First-principles data

| compound | system | method | average Born effective charge of Y [e] | average Born effective charge of Zr [e] | average Born effective charge of Hf [e] | average Born effective charge of O [e] |
|---|---|---|---|---|---|---|
| P42/nmc tetragonal Hf₀.₂₅Zr₀.₇₅O₂, Y on 6.25% of cation sites, compensating O vacancies on 1.56% of O sites | stress-free, one quasi-random Zr23Hf7Y2O63 cell | r2SCAN+rVV10 | 3.99 | 5.40 | 5.31 | -2.69 |